Relaxed structures from a DFT study of interstitial He at the perfect screw dislocation in Ge (Fd-3m)

They can include metastable forms and reference structures, such as a clean host or a free molecule. Learned potentials proposed many of the starting structures, and made any amorphous part.

The defect in the dipole's cell (Ge576He, charge +2), relaxed in r2SCAN:
577
Lattice="21.2816 -19.7002 2.0054 20.7081 19.7002 -2.014 0 0 16.0607" pbc="T T T"
Ge 30.173 10.255 -1.003
Ge 27.836 9.486 -0.773
Ge 13.866 6.902 -0.66
Ge 13.872 9.361 -0.726
Ge 25.523 6.194 -0.567
Ge 16.187 10.205 -0.586
Ge 23.174 10.286 -0.571
Ge 16.186 12.667 -0.551
Ge 25.486 13.593 -0.609
Ge 18.553 6.14 -0.492
Ge 20.867 6.982 -0.482
Ge 20.856 9.445 -0.526
Ge 23.166 12.75 -0.517
Ge 18.5 13.508 -0.475
Ge 18.586 3.68 -0.344
Ge 18.476 15.969 -0.335
Ge 20.781 16.823 -0.315
Ge 20.718 19.279 -0.053
Ge 14.189 -0.471 0.047
Ge 16.447 0.38 -0.034
Ge 40.81 0.403 0.002
Ge 5.837 0.471 0.083
Ge 30.094 0.568 0.318
Ge 25.758 -3.66 0.408
Ge 14.115 -2.936 0.375
Ge 5.715 2.92 0.374
Ge 36.077 3.625 0.403
Ge 33.765 2.759 0.529
Ge 28.075 -2.808 0.553
Ge 8.046 3.672 0.629
Ge 11.826 -6.293 0.749
Ge 11.834 -3.872 0.668
Ge 8.046 6.151 0.731
Ge 30.464 -6.972 0.868
Ge 31.353 6.976 0.882
Ge 10.361 9.418 1.008
Ge 31.358 9.438 0.954
Ge 9.472 -6.984 1.085
Ge 10.36 6.951 1.09
Ge 32.779 -6.174 1.23
Ge 28.996 6.296 1.222
Ge 12.697 10.19 1.236
Ge 32.777 -3.695 1.332
Ge 28.986 3.879 1.326
Ge 26.675 10.294 1.285
Ge 26.673 12.763 1.347
Ge 7.064 -2.773 1.438
Ge 12.751 2.801 1.402
Ge 15.05 6.107 1.395
Ge 17.361 9.403 1.439
Ge 24.349 9.474 1.419
Ge 15.013 13.482 1.445
Ge 15.07 3.644 1.549
Ge 22.041 6.171 1.533
Ge 17.369 6.941 1.49
Ge 24.357 7.01 1.452
Ge 19.677 10.243 1.48
Ge 19.668 12.705 1.527
Ge 21.981 13.546 1.514
Ge 4.749 -3.638 1.562
Ge 35.107 -2.94 1.587
Ge 26.711 2.924 1.586
Ge 10.754 -0.566 1.676
Ge 19.762 2.86 1.698
Ge 22.068 3.707 1.675
Ge 21.95 16.006 1.663
Ge 34.992 -0.49 1.882
Ge 26.643 0.456 1.896
Ge 17.539 -0.45 2.035
Ge 24.384 -0.396 1.989
Ge 2.29 0.438 1.986
Ge 12.97 0.372 1.963
Ge 19.84 0.402 1.982
Ge 37.307 0.374 1.988
Ge 6.974 -0.338 2.114
Ge 20.04 -16.84 2.278
Ge 22.344 -15.986 2.296
Ge 22.241 -3.696 2.302
Ge 17.596 -2.91 2.28
Ge 24.546 -2.844 2.346
Ge 22.323 -13.526 2.436
Ge 19.959 -6.999 2.442
Ge 15.288 -3.751 2.384
Ge 37.26 2.824 2.36
Ge 4.543 3.739 2.386
Ge 17.658 -12.765 2.48
Ge 24.637 -12.686 2.511
Ge 17.65 -10.301 2.532
Ge 24.637 -10.224 2.546
Ge 19.968 -9.462 2.487
Ge 15.302 -6.211 2.527
Ge 22.273 -6.157 2.451
Ge 15.338 -13.605 2.573
Ge 26.959 -6.922 2.619
Ge 10.624 -2.891 2.615
Ge 12.987 -9.494 2.738
Ge 26.953 -9.381 2.685
Ge 12.988 -7.043 2.743
Ge 29.314 -3.653 2.686
Ge 32.551 3.642 2.665
Ge 29.296 -6.127 2.812
Ge 9.2 3.009 2.762
Ge 32.546 6.112 2.807
Ge 30.099 0.597 2.943
Ge 9.103 0.6 3.048
Ge 30.175 10.269 3.019
Ge 33.983 -7.057 3.234
Ge 8.298 -6.128 3.163
Ge 30.2 3.008 3.233
Ge 11.548 6.115 3.168
Ge 8.314 -3.653 3.284
Ge 11.552 3.644 3.315
Ge 27.842 7.029 3.292
Ge 13.865 9.396 3.296
Ge 27.842 9.489 3.274
Ge 31.623 -2.894 3.359
Ge 13.872 6.931 3.362
Ge 16.189 10.213 3.431
Ge 23.17 10.278 3.442
Ge 25.482 13.58 3.394
Ge 18.545 6.133 3.52
Ge 25.522 6.203 3.458
Ge 20.86 6.976 3.529
Ge 20.852 9.438 3.486
Ge 16.181 12.673 3.465
Ge 23.164 12.74 3.495
Ge 18.494 13.516 3.542
Ge 36.282 -3.759 3.592
Ge 3.544 -2.836 3.629
Ge 16.262 2.82 3.615
Ge 25.542 3.742 3.589
Ge 38.588 -2.913 3.694
Ge 23.238 2.896 3.705
Ge 18.574 3.67 3.667
Ge 18.471 15.977 3.685
Ge 20.775 16.826 3.705
Ge 38.538 -0.454 3.94
Ge 27.967 -0.347 3.853
Ge 3.379 -0.391 3.986
Ge 21.008 -0.419 4.018
Ge 16.306 0.372 3.989
Ge 23.291 0.438 3.986
Ge 33.968 0.371 4.013
Ge 40.837 0.401 3.99
Ge 20.696 19.281 3.991
Ge 13.986 -0.486 4.097
Ge 5.636 0.459 4.064
Ge 23.522 -16.808 4.278
Ge 18.863 -16.028 4.32
Ge 18.767 -3.728 4.303
Ge 21.073 -2.877 4.279
Ge 31.755 -0.571 4.304
Ge 18.792 -6.19 4.443
Ge 25.747 -3.641 4.419
Ge 14.112 -2.936 4.389
Ge 5.712 2.922 4.39
Ge 36.069 3.645 4.431
Ge 18.836 -13.566 4.466
Ge 25.809 -13.503 4.522
Ge 21.152 -12.722 4.454
Ge 21.145 -10.259 4.497
Ge 23.463 -9.418 4.538
Ge 16.478 -7.026 4.521
Ge 23.457 -6.953 4.484
Ge 28.063 -2.781 4.535
Ge 14.167 -12.786 4.628
Ge 16.481 -9.489 4.556
Ge 25.776 -6.111 4.581
Ge 11.778 -3.685 4.646
Ge 33.751 2.8 4.577
Ge 28.129 -12.687 4.695
Ge 14.165 -10.329 4.696
Ge 28.131 -10.229 4.708
Ge 7.991 3.86 4.684
Ge 11.782 -6.165 4.75
Ge 8.001 6.279 4.762
Ge 30.469 -6.989 4.888
Ge 31.357 6.952 4.884
Ge 30.459 -9.449 4.964
Ge 10.366 9.427 5.024
Ge 31.356 9.42 4.962
Ge 9.466 -6.964 5.111
Ge 10.355 6.967 5.099
Ge 32.822 -6.301 5.227
Ge 29.04 6.155 5.245
Ge 32.832 -3.881 5.305
Ge 12.694 10.207 5.28
Ge 26.657 10.318 5.301
Ge 7.074 -2.815 5.419
Ge 12.762 2.761 5.45
Ge 29.045 3.676 5.357
Ge 15.049 6.092 5.408
Ge 24.342 9.475 5.436
Ge 26.656 12.775 5.367
Ge 22.032 6.174 5.547
Ge 17.368 6.935 5.506
Ge 24.346 7.012 5.47
Ge 17.362 9.4 5.453
Ge 19.68 10.241 5.494
Ge 19.672 12.705 5.539
Ge 15.014 13.483 5.468
Ge 21.988 13.549 5.527
Ge 4.755 -3.659 5.564
Ge 35.11 -2.941 5.6
Ge 26.712 2.92 5.601
Ge 15.078 3.623 5.569
Ge 9.069 0.552 5.69
Ge 19.752 2.861 5.709
Ge 22.058 3.712 5.687
Ge 21.961 16.012 5.674
Ge 35.185 -0.477 5.927
Ge 26.833 0.469 5.881
Ge 17.534 -0.455 5.998
Ge 6.854 -0.387 5.979
Ge 24.514 -0.389 5.998
Ge 19.816 0.402 5.966
Ge 37.442 0.375 6.007
Ge 12.85 0.326 6.128
Ge 2.287 0.435 6.055
Ge 20.048 -16.844 6.289
Ge 22.352 -15.995 6.308
Ge 22.251 -3.687 6.321
Ge 17.587 -2.911 6.285
Ge 22.329 -13.534 6.45
Ge 15.282 -3.757 6.402
Ge 24.563 -2.838 6.372
Ge 37.278 2.819 6.366
Ge 4.541 3.739 6.4
Ge 17.659 -12.756 6.498
Ge 24.643 -12.693 6.526
Ge 17.654 -10.293 6.55
Ge 19.972 -9.455 6.505
Ge 19.964 -6.992 6.461
Ge 15.301 -6.217 6.533
Ge 22.28 -6.15 6.469
Ge 15.341 -13.594 6.601
Ge 24.636 -10.233 6.56
Ge 26.953 -6.952 6.627
Ge 9.2 2.876 6.63
Ge 12.979 -9.495 6.722
Ge 26.96 -9.418 6.693
Ge 12.978 -7.034 6.707
Ge 29.273 -3.667 6.67
Ge 32.51 3.639 6.712
Ge 29.276 -6.138 6.819
Ge 10.626 -3.019 6.778
Ge 32.524 6.115 6.832
Ge 31.721 -0.621 6.94
Ge 30.173 10.253 7.028
Ge 10.722 -0.61 7.063
Ge 8.278 -6.124 7.189
Ge 31.623 -3.031 7.227
Ge 11.528 6.108 7.175
Ge 33.977 -7.036 7.298
Ge 8.274 -3.655 7.332
Ge 11.511 3.635 7.298
Ge 27.834 7.03 7.253
Ge 13.872 9.361 7.304
Ge 27.837 9.483 7.257
Ge 30.199 2.883 7.384
Ge 13.866 6.902 7.37
Ge 16.188 10.205 7.445
Ge 25.486 13.593 7.422
Ge 18.553 6.14 7.539
Ge 25.521 6.197 7.463
Ge 20.866 6.982 7.549
Ge 20.856 9.445 7.504
Ge 23.174 10.286 7.46
Ge 16.187 12.667 7.48
Ge 23.166 12.75 7.514
Ge 36.28 -3.759 7.604
Ge 3.565 -2.84 7.635
Ge 16.281 2.828 7.641
Ge 25.536 3.737 7.604
Ge 18.5 13.508 7.555
Ge 38.582 -2.91 7.719
Ge 23.228 2.894 7.71
Ge 18.587 3.68 7.687
Ge 18.476 15.968 7.696
Ge 20.781 16.823 7.715
Ge 33.847 0.322 7.877
Ge 23.275 0.433 7.95
Ge 38.531 -0.456 8.007
Ge 3.52 -0.391 8.008
Ge 20.976 -0.42 8.004
Ge 27.854 -0.395 8.006
Ge 16.447 0.38 7.996
Ge 40.811 0.403 8.032
Ge 20.718 19.279 7.978
Ge 14.189 -0.471 8.077
Ge 5.837 0.471 8.114
Ge 23.516 -16.806 8.305
Ge 18.871 -16.023 8.33
Ge 18.757 -3.724 8.314
Ge 21.063 -2.877 8.289
Ge 30.067 0.552 8.299
Ge 25.754 -3.664 8.438
Ge 14.115 -2.936 8.406
Ge 5.715 2.92 8.404
Ge 36.07 3.622 8.431
Ge 18.842 -13.563 8.479
Ge 25.811 -13.502 8.546
Ge 21.155 -12.722 8.464
Ge 21.146 -10.261 8.511
Ge 16.467 -7.027 8.537
Ge 23.455 -6.961 8.5
Ge 18.783 -6.188 8.457
Ge 14.149 -12.775 8.647
Ge 16.474 -9.49 8.572
Ge 23.463 -9.422 8.551
Ge 25.775 -6.128 8.594
Ge 28.073 -2.822 8.581
Ge 33.756 2.757 8.559
Ge 14.147 -10.305 8.709
Ge 11.835 -3.873 8.699
Ge 8.047 3.671 8.66
Ge 28.123 -12.666 8.761
Ge 28.128 -10.213 8.753
Ge 11.826 -6.293 8.779
Ge 8.046 6.15 8.762
Ge 30.465 -6.976 8.897
Ge 31.351 6.971 8.91
Ge 30.464 -9.443 8.981
Ge 10.361 9.417 9.039
Ge 31.358 9.434 8.983
Ge 9.472 -6.985 9.115
Ge 10.36 6.951 9.121
Ge 28.996 6.278 9.247
Ge 32.78 -6.177 9.257
Ge 28.991 3.856 9.336
Ge 12.697 10.19 9.267
Ge 26.675 10.293 9.314
Ge 32.78 -3.7 9.357
Ge 12.752 2.8 9.433
Ge 15.05 6.107 9.426
Ge 26.673 12.762 9.377
Ge 7.064 -2.773 9.468
Ge 17.369 6.941 9.52
Ge 24.357 7.01 9.484
Ge 17.361 9.403 9.469
Ge 24.349 9.473 9.45
Ge 19.677 10.243 9.511
Ge 15.012 13.481 9.475
Ge 21.98 13.546 9.545
Ge 4.749 -3.638 9.593
Ge 35.108 -2.941 9.616
Ge 26.708 2.921 9.611
Ge 15.07 3.644 9.58
Ge 22.041 6.17 9.564
Ge 19.667 12.704 9.558
Ge 10.754 -0.566 9.707
Ge 19.762 2.859 9.73
Ge 22.069 3.706 9.708
Ge 21.949 16.006 9.694
Ge 34.985 -0.49 9.905
Ge 26.618 0.451 9.907
Ge 24.365 -0.403 10.015
Ge 2.29 0.438 10.016
Ge 12.971 0.372 9.993
Ge 19.841 0.402 10.012
Ge 37.301 0.374 10.015
Ge 17.54 -0.451 10.064
Ge 6.974 -0.339 10.145
Ge 20.039 -16.84 10.309
Ge 22.344 -15.986 10.327
Ge 22.236 -3.7 10.332
Ge 17.596 -2.911 10.31
Ge 15.287 -3.752 10.414
Ge 24.541 -2.85 10.376
Ge 37.253 2.823 10.39
Ge 4.543 3.739 10.416
Ge 22.322 -13.526 10.467
Ge 17.655 -12.767 10.509
Ge 24.637 -12.687 10.541
Ge 19.966 -9.464 10.517
Ge 19.956 -7.001 10.472
Ge 22.27 -6.161 10.481
Ge 15.334 -13.608 10.603
Ge 17.648 -10.303 10.563
Ge 24.636 -10.225 10.576
Ge 26.958 -6.925 10.649
Ge 15.301 -6.212 10.557
Ge 10.624 -2.891 10.646
Ge 26.953 -9.383 10.716
Ge 29.315 -3.662 10.716
Ge 32.537 3.634 10.693
Ge 12.986 -9.496 10.768
Ge 12.988 -7.044 10.773
Ge 29.297 -6.134 10.843
Ge 9.201 3.008 10.793
Ge 32.541 6.106 10.837
Ge 30.091 0.567 10.921
Ge 30.175 10.269 11.048
Ge 9.103 0.599 11.078
Ge 8.299 -6.128 11.193
Ge 11.548 6.114 11.199
Ge 33.982 -7.057 11.265
Ge 8.314 -3.653 11.314
Ge 30.19 2.984 11.257
Ge 11.552 3.643 11.345
Ge 27.843 7.025 11.314
Ge 13.864 9.397 11.327
Ge 27.843 9.486 11.302
Ge 31.627 -2.908 11.384
Ge 13.871 6.931 11.393
Ge 25.482 13.58 11.424
Ge 25.523 6.199 11.488
Ge 20.853 9.438 11.517
Ge 16.188 10.213 11.461
Ge 23.17 10.277 11.473
Ge 16.18 12.674 11.496
Ge 23.164 12.74 11.525
Ge 36.28 -3.759 11.622
Ge 16.263 2.82 11.646
Ge 25.55 3.737 11.622
Ge 18.545 6.132 11.551
Ge 20.861 6.975 11.561
Ge 18.494 13.516 11.572
Ge 38.586 -2.913 11.724
Ge 3.543 -2.836 11.659
Ge 23.242 2.894 11.737
Ge 18.575 3.669 11.698
Ge 18.469 15.978 11.715
Ge 20.773 16.826 11.735
Ge 27.932 -0.371 11.844
Ge 38.534 -0.453 11.968
Ge 3.379 -0.392 12.016
Ge 21.005 -0.421 12.048
Ge 16.308 0.371 12.02
Ge 23.287 0.436 12.017
Ge 33.964 0.371 12.036
Ge 40.833 0.401 12.019
Ge 20.693 19.281 12.02
Ge 13.988 -0.486 12.128
Ge 5.636 0.459 12.094
Ge 23.521 -16.808 12.309
Ge 18.859 -16.03 12.35
Ge 18.766 -3.73 12.334
Ge 21.072 -2.879 12.31
Ge 31.758 -0.586 12.313
Ge 25.74 -3.649 12.448
Ge 14.112 -2.936 12.42
Ge 5.712 2.922 12.421
Ge 18.833 -13.567 12.496
Ge 21.149 -12.724 12.484
Ge 21.142 -10.261 12.527
Ge 23.453 -6.957 12.514
Ge 18.791 -6.192 12.473
Ge 36.063 3.644 12.462
Ge 25.809 -13.503 12.552
Ge 16.479 -9.491 12.586
Ge 23.461 -9.422 12.568
Ge 16.476 -7.028 12.551
Ge 25.772 -6.117 12.612
Ge 28.054 -2.792 12.559
Ge 33.744 2.8 12.604
Ge 14.163 -12.79 12.659
Ge 28.129 -12.687 12.726
Ge 14.163 -10.332 12.726
Ge 28.13 -10.23 12.74
Ge 11.778 -3.685 12.676
Ge 7.99 3.859 12.714
Ge 11.782 -6.165 12.78
Ge 8.001 6.279 12.793
Ge 30.469 -6.99 12.92
Ge 31.358 6.956 12.914
Ge 30.459 -9.451 12.995
Ge 31.356 9.423 12.992
Ge 9.466 -6.964 13.141
Ge 10.355 6.966 13.13
Ge 10.365 9.427 13.056
Ge 32.823 -6.304 13.26
Ge 32.83 -3.884 13.338
Ge 29.039 6.166 13.273
Ge 12.694 10.207 13.312
Ge 26.657 10.317 13.329
Ge 7.073 -2.815 13.449
Ge 29.056 3.696 13.402
Ge 15.049 6.091 13.438
Ge 26.656 12.774 13.396
Ge 12.762 2.761 13.48
Ge 17.368 6.935 13.536
Ge 24.348 7.01 13.5
Ge 17.362 9.4 13.483
Ge 24.343 9.473 13.466
Ge 19.68 10.242 13.524
Ge 15.013 13.483 13.5
Ge 4.755 -3.659 13.594
Ge 35.107 -2.942 13.63
He 29.63 0.904 13.646
Ge 26.726 2.912 13.631
Ge 15.078 3.622 13.599
Ge 22.033 6.173 13.578
Ge 19.672 12.705 13.569
Ge 21.988 13.55 13.557
Ge 9.068 0.552 13.72
Ge 19.754 2.86 13.74
Ge 22.061 3.711 13.718
Ge 21.96 16.012 13.704
Ge 26.819 0.452 13.899
Ge 17.536 -0.455 14.03
Ge 35.182 -0.478 13.953
Ge 6.854 -0.387 14.009
Ge 24.505 -0.393 14.032
Ge 19.819 0.402 14
Ge 37.439 0.374 14.036
Ge 2.284 0.435 14.085
Ge 12.85 0.326 14.158
Ge 20.045 -16.844 14.319
Ge 22.35 -15.996 14.338
Ge 17.588 -2.911 14.316
Ge 15.282 -3.757 14.432
Ge 22.25 -3.69 14.353
Ge 24.561 -2.841 14.404
Ge 37.276 2.819 14.395
Ge 4.54 3.739 14.43
Ge 22.328 -13.534 14.48
Ge 17.658 -12.757 14.528
Ge 19.97 -9.456 14.536
Ge 19.962 -6.994 14.491
Ge 22.277 -6.153 14.5
Ge 15.339 -13.594 14.631
Ge 24.642 -12.693 14.556
Ge 17.652 -10.294 14.58
Ge 24.635 -10.233 14.59
Ge 15.301 -6.217 14.563
Ge 26.96 -9.418 14.724
Ge 12.979 -7.033 14.737
Ge 26.952 -6.951 14.658
Ge 29.27 -3.661 14.703
Ge 9.2 2.876 14.661
Ge 32.516 3.649 14.749
Ge 12.98 -9.494 14.752
Ge 29.275 -6.134 14.85
Ge 10.626 -3.019 14.808
Ge 32.527 6.123 14.863
Ge 31.739 -0.62 14.993
Ge 10.721 -0.609 15.093
Ge 8.278 -6.124 15.219
Ge 11.528 6.108 15.206
Ge 33.976 -7.036 15.332
Ge 31.622 -3.03 15.261
Ge 11.51 3.635 15.328
Ge 27.834 7.035 15.283
Ge 8.274 -3.654 15.363
Ge 30.208 2.922 15.456
Ge 36.277 -3.758 15.635
Ge 25.543 3.732 15.632
Ge 38.58 -2.91 15.749
Ge 3.565 -2.839 15.665
Ge 16.281 2.828 15.671
Ge 23.233 2.894 15.741
Ge 33.861 0.323 15.914
Ge 38.529 -0.456 16.036
Ge 3.519 -0.391 16.038
Ge 20.981 -0.419 16.039
Ge 27.874 -0.377 16.042
Ge 23.28 0.434 15.987
Ge 23.515 -16.806 16.335
Ge 18.758 -3.724 16.345
Ge 21.064 -2.877 16.321
Ge 18.87 -16.023 16.36
Ge 18.842 -13.563 16.509
Ge 21.155 -12.722 16.494
Ge 21.147 -10.261 16.541
Ge 23.456 -6.959 16.53
Ge 18.783 -6.187 16.488
Ge 25.811 -13.502 16.576
Ge 16.475 -9.488 16.603
Ge 23.463 -9.421 16.582
Ge 16.467 -7.026 16.568
Ge 25.776 -6.124 16.624
Ge 14.152 -12.771 16.678
Ge 14.148 -10.302 16.74
Ge 28.123 -12.666 16.792
Ge 28.127 -10.212 16.784
Ge 30.463 -9.44 17.011
